Formula  System  Theory  Remark  Ta 4f7/2 core-level binding energy relative to E$_{F}$ (calibrated against one experimental peak) [eV]
clean c-TaN(100) with a distorted structure  surface Ta atom (bonded to H and 5 N; 0.5 Å below the adsorbate-free surface's top heavy atom) beside reacted EtCOOH (split into C3H5O2 (on Ta) and H (on Ta)), at a coverage of 0.65/nm²  RPBE ΔSCF on r2SCAN+rVV10 geometries  its lab check passed, but had no case like this; the thin slab distorts; the surface is metastable, as it has a lower form; the slab is probably too thin, so it may be 0.4 eV off; its calibration, in a metal, may not carry over; other products may be lower  23.65